Q: What does r2SCAN+rVV10 give for Li2Rh3PdBi3 in #193?
A: The volume is 17.5 Å³ per atom.